{"formula": "otherwise H-covered Si(110)", "case": "band of the Si-H stretch of SiH3 bonded to Si (3 modes per cell) at the reacting site after the step SiH4(g) → SiH3* + H* (at two bonded surface atoms (bare Si and bare Si)), 1.3 nm² cell", "xc": "GGA-PBEsol", "remark": "the product may have lower forms", "intensity-weighted centroid of the harmonic frequencies [cm⁻¹]": 2145}